Calculated properties

With GGA-PBEsol, we obtain for hexagonal Cr2Mo3N5 [P-6m2, #187] a DOS within ~0.4 eV of EF of 0.639 states/eV per atom.
Calculations on trigonal Br6GeRbSb [P312, #149] with HSE yield a unit cell dimension a of 7.277 Å and a lattice constant c of 7.716 Å.